Simulation summary

HSE06+D3(BJ) gives a neutral selenium antisite on the tellurium site (Se_Te) (site 3 of 6) in trigonal Bi₄Sb₂Se₃Te₆ in P3m1 (60-atom supercell) a calculated largest gap near EF of 0.569 eV and a calculated gap between the highest occupied and lowest unoccupied levels of 0.569 eV.